Calculated properties

We ran ωB97M-V//r²SCAN+rVV10 on the reaction Hf* + TiCl4(g) → [1 Ti in Hf's place]* + HfCl4(g) at a top Hf atom (originally bonded to 5 O) on clean a-HfO2 (A = 1.19 nm² per surface cell) (remark: not checked against measurements; one patch of a glass that a learned potential made) and found that its energy of reaction for the conversion is 0.41 eV.